Calculations on Zn2MgCaSe4 in Amm2, #38 with hybrid DFT (HSE06) (remark: doubtful: the cell and its end members may not have kept one structure) yield an energy of mixing from MgZnSe2 and CaZnSe2 in the Cmmm structure of 15.89 meV/atom.